Compound & Symmetry & System & Theory & Remark & Result \\
\hline
(110) Fe$_{4}$Ni surface & I4/m, #87 & d$_{slab}$ = 4.4 Å & EAM (force field) & - & surface energy per unit area 1.80 J m-2 \\
2H-tantalum disulphide & - & - & PBE+D3(BJ) & - & near-Fermi-level density of states (DOS, window half-width ≈ 0.2 eV) 0.748 states/eV per atom \\
(11-20) WC-type tantalum(IV) carbide surface & P-6m2, #187 & d$_{slab}$ = 10.6 Å & DFT (PBEsol) & - & mean nearest-neighbour (NN) spacing 2.172 Å; distance between the top and bottom atomic planes of the slab 8.820 Å; minimum interatomic distance 2.037 Å \\
Au & Fm-3m & - & rSCAN & - & near-Fermi-level density of states (DOS, window half-width ≈ 0.2 eV) 0.258 states/eV per atom; ⟨v$_{F}$⟩ 14.57 10⁵ m/s \\
NaOH (caustic soda) & Pbcm, #57 & substitutional lithium impurity at the sodium site, sublattice concentration 1/8 & DFT (PBEsol) & - & substitutional energy -0.35 eV \\
MoRu & P-6m2 & (11-20) surface, 9.6 Å film & PW91 & doubtful: it includes the strain energy of another functional's geometry & surface energy per unit area 2.57 J m-2 \\
ordered W$_{0.5}$Mo$_{0.5}$S$_{2}$ & Pmma, #51 & 2D slab, 2-layer & HSE06@PBE & - & ionization potential 5.56 eV \\
(11-20) ordered InP$_{0.5}$Sb$_{0.5}$ surface & R3m, #160 & d$_{slab}$ = 4.4 Å & r2SCAN meta-GGA & - & ionization potential 5.27 eV \\